DFT results

Crystal; Space group; System; Functional; Result
CuNCO; No. 11; -; r2SCAN+D3(BJ); median energy of optical transitions 4.751 eV
TiCuNaF6; No. 149; -; HSE06+BSE; median energy of optical transitions 4.509 eV
AgLiCdSiSe2S2; P1; -; HSE06; "median energy of optical transitions 7.032 eV; alloy formation enthalpy from the I-4 parent compounds AgLiCdSiS4 and AgLiCdSiSe4 2.095 meV/atom"
ordered SrIn1.5Ga0.5S4; No. 16; -; HSE06; "median energy of optical transitions 7.138 eV; alloy formation enthalpy from the I422 parent compounds SrIn2S4 and SrGa2S4 6.969 meV/atom"
RhIrP4; No. 7; -; GW (G₀W₀@r2SCAN); median energy of optical transitions 4.542 eV
AlGa5N5As; No. 143; In_Ga (site 3 of 3), 20% In doping; TASK; median energy of optical transitions 7.415 eV
Rh4BiP3S4; R3; -; PBE0; median energy of optical transitions 4.584 eV
SnSeO5; No. 15; -; PBEsol; median energy of optical transitions 7.944 eV